Simulation summary

Formula, Case, Theory, Remark, Result
[Sn(NH2OH)(OH)(H2O)2]⁺(aq), "distorted seesaw, singlet, ligand bound by 1 O on N, protonated at amine N; ligand, in any protonation state: hydroxylamine", ωB97M-V/SMD//B3LYP-D4 with no outer waters, -, IAO charge on Sn 1.13 e; q_IAO(NH2OH ligand) 0.20 e; IAO charge per coordinated H2O (avg.) 0.12 e; sum of IAO atomic charges over the OH ligand -0.56 e; max q_IAO(H) 0.428 e
amorphous ternary oxide containing indium and gallium in a mole ratio of 2 to 1, "O atom (bonded to 3 In and 1 Ga at 2.00 to 2.45 Å), defect-free, quenched sample 3", HSE06 on r2SCAN geometries, such values missed their lab check; a learned potential made the glass, NQCC C_Q for ¹⁷O 1.06 MHz